Simulation summary

amorphous Al₂O₃ film on amorphous InGaZnO₄, O atom (bonded to 3 Al at 1.75 to 2.02 Å; 2.8 Å from the defect's centre; 3.1 Å into the amorphous Al2O3 from the interface) at an O vacancy (charge 0; 2.0 Å into the amorphous Al2O3 from the interface) in a stack by PBEsol ΔSCF on HSE06 geometries (remark: atoms' shifts narrowly missed their lab check; one small model of the interface; includes a wider rearrangement of the stack) -> final-state relaxation contribution to the O 1s BE shift vs. the same atom with no defect -0.27 eV
amorphous Al₂O₃ film on amorphous SiO₂, O atom (bonded to 1 Si at 1.64 Å and 1 Al at 1.68 Å with an angle of 129°; 3.5 Å from the defect's centre; 0.7 Å into the amorphous SiO2 from the interface) at interstitial H (charge +1; 1.5 Å into the amorphous SiO2 from the interface) in a stack by PBEsol ΔSCF on HSE06 geometries (remark: atoms' shifts narrowly missed their lab check; one small model of the interface; includes a wider rearrangement of the stack; includes this model's interface dipole) -> screening contribution to the O 1s binding-energy shift with respect to the average inside the a-Al₂O₃ without the defect 0.27 eV
α-quartz SiO2 (space group P3221), S on O's site next to a vacancy of Si, charge +2, atom: O with 1 S at 1.57 Å and 1 Si at 1.71 Å, 1.5 Å from the defect by r²SCAN ΔSCF (remark: such values missed their lab check) -> final-state contribution to the O 1s core-level shift relative to the perfect crystal -0.47 eV
cation-terminated In₀.₅Ga₀.₅As(001)/Al₂O₃ heterostructure, O atom (bonded to 3 Al at 1.77 to 1.92 Å; 5.5 Å from the defect's centre; 5.2 Å into the amorphous Al2O3 from the interface) at an O vacancy (charge 0; 5.8 Å into the amorphous Al2O3 from the interface) in a stack by PBEsol ΔSCF on HSE06 geometries (remark: atoms' shifts narrowly missed their lab check; one small model of the interface; the alloy is an ordered stand-in) -> screening contribution to the O 1s binding-energy shift with respect to the average inside the a-Al₂O₃ without the defect -0.18 eV
hydroxyl-terminated wurtzite ZnO(0001) with bridging OH at a surface density of 5.6 nm⁻², surface O atom (bonded to H and Zn; accepting an H bond from O; 0.6 Å above the adsorbate-free surface's top heavy atom) beside intact adsorbed acetic acid, adsorbed at an areal density of 0.92/nm² by r²SCAN ΔSCF on r²SCAN+rVV10 geometries (remark: the slab has an unscreened polarization field; at best metastable, as a reacted form is lower; a bond of the surface opens) -> screening component of the substrate-referenced oxygen 1s binding-energy shift 1.37 eV
amorphous SiO₂ with a monoclinic HfO₂(001) overlayer, O atom (bonded to 1 Si at 1.63 Å and 1 Hf at 1.99 Å with an angle of 103°; 2.2 Å from the defect's centre; 0.5 Å into the amorphous SiO2 from the interface) at interstitial H (charge -1; 1.3 Å into the amorphous SiO2 from the interface) in a stack by PBEsol ΔSCF on HSE06 geometries (remark: atoms' shifts narrowly missed their lab check; one small model of the interface) -> final-state relaxation contribution to the O 1s BE shift vs. the same atom with no defect -0.33 eV
amorphous HfO₂ film on amorphous Al₂O₃, O atom (bonded to 3 Hf at 2.06 to 2.22 Å; 3.3 Å from the defect's centre; 2.6 Å into the amorphous HfO2 from the interface) at an O vacancy (charge +2; 0.3 Å into the amorphous Al2O3 from the interface) in a stack by PBEsol ΔSCF on HSE06 geometries (remark: atoms' shifts narrowly missed their lab check; one small model of the interface; includes a wider rearrangement of the stack; atoms move off their sites; the defect has rebonded away from its first site) -> final-state relaxation contribution to the O 1s BE shift vs. the same atom with no defect 0.01 eV
orthorhombic Hf0.5Zr0.5O2(100) on amorphous SiO2, O atom (bonded to 1 Si at 1.61 Å, 1 Zr at 2.07 Å and 1 Hf at 2.46 Å; 0.5 Å from the defect's centre; 0.1 Å into the orthorhombic Hf0.5Zr0.5O2 from the interface) at an O vacancy (charge +2; 0.3 Å into the orthorhombic Hf0.5Zr0.5O2 from the interface) in a stack by PBEsol ΔSCF on HSE06 geometries (remark: atoms' shifts narrowly missed their lab check; one small model of the interface; the alloy is an ordered stand-in; includes a wider rearrangement of the stack; atoms move off their sites; the defect has rebonded away from its first site) -> final-state relaxation contribution to the O 1s BE shift vs. the same atom with no defect 0.00 eV
nitrogen-containing SiO₂ on the ±(0001) surfaces of 4H-SiC, O atom (bonded to 3 Si at 1.82 to 1.86 Å; 4.2 Å from the defect's centre; 1.0 Å into the amorphous SiO2 from the interface at the Si face (0001) of 4H-SiC) at an O vacancy (charge +2; 3.0 Å into the amorphous SiO2 from the interface at the Si face (0001) of 4H-SiC) in a stack by PBEsol ΔSCF on HSE06 geometries (remark: atoms' shifts narrowly missed their lab check; one small model of the interface) -> screening contribution to the O 1s binding-energy shift with respect to the average inside the a-SiO₂ without the defect -1.22 eV
amorphous SiO₂ film on amorphous InGaZnO₄, O atom (bonded to 2 Si at 1.67 to 1.68 Å and 1 In at 2.34 Å; 5.4 Å from the defect's centre; 2.9 Å into the amorphous SiO2 from the interface) at an O vacancy (charge +2; 1.3 Å into the amorphous InGaZnO4 from the interface) in a stack by PBEsol ΔSCF on HSE06 geometries (remark: atoms' shifts narrowly missed their lab check; one small model of the interface; includes a wider rearrangement of the stack; atoms move off their sites; includes this model's interface dipole) -> screening contribution to the O 1s binding-energy shift with respect to the average inside the a-InGaZnO₄ without the defect 1.40 eV
Al₀.₂₅Ga₀.₇₅N(0001) with an overlayer of Al₂O₃, O atom (bonded to 3 Ga at 1.92 to 2.23 Å and 1 Al at 1.94 Å; 0.1 Å from the defect's centre; 1.4 Å into the Al0.25Ga0.75N from the interface at the Ga face (0001) of Al0.25Ga0.75N) at an N vacancy (charge +3; 1.5 Å into the Al0.25Ga0.75N from the interface at the Ga face (0001) of Al0.25Ga0.75N) in a stack by PBEsol ΔSCF on HSE06 geometries (remark: atoms' shifts narrowly missed their lab check; one small model of the interface; the glass has partly ordered; includes a wider rearrangement of the stack; atoms move off their sites; includes this model's interface dipole) -> screening contribution to the O 1s binding-energy shift with respect to the average inside the a-Al₂O₃ without the defect -1.19 eV
1L MoS₂ covered by amorphous HfO₂, O atom (bonded to 2 Hf at 1.99 to 2.02 Å with an angle of 153°; 1.7 Å from the defect's centre; 2.4 Å into the amorphous HfO2 from the interface) at an O vacancy (charge +2; 2.1 Å into the amorphous HfO2 from the interface) in a stack by PBEsol ΔSCF on HSE06+D3(BJ) geometries (remark: atoms' shifts narrowly missed their lab check; one small model of the interface) -> final-state relaxation contribution to the O 1s BE shift vs. the same atom with no defect -0.14 eV